DFT results

Task: estimate the r2SCAN result for beta-cristobalite silica [I$\bar{4}$2d] (remark: doubtful: two programs disagree under PBEsol).
Answer: Poisson's ratio from the Hill-averaged bulk and shear moduli 0.033
Measurements on SiO2 (amorphous) find a Poisson's ratio of 0.17.

Task: estimate the HSE06 result for dimagnesium carbide (Mg$_2$C) [Fm$\bar{3}$m].
Answer: Poisson's ratio from the Hill-averaged bulk and shear moduli 0.158, aggregate compressional wave velocity V$_P$ 9.271 km/s, transverse sound velocity v$_t$ of the polycrystalline aggregate 5.911 km/s and Debye temperature from elastic constants 817.9 K

Task: estimate the SOGGA result for La3CBi [Pm-3m].
Answer: Poisson's ratio from the Hill-averaged bulk and shear moduli 0.245, aggregate compressional wave velocity V$_P$ 3.944 km/s, transverse sound velocity v$_t$ of the polycrystalline aggregate 2.292 km/s and Debye temperature from elastic constants 252.3 K